orthorhombic Sb₂S₃, F_S, Wyckoff position 4c, coordinated by 3 Sb at an average distance of 2.75 Å; r²SCAN+rVV10; Bader charge of the F atom (defect charge +1): -0.77 e; Bader charge of the F atom (defect charge -1): -0.79 e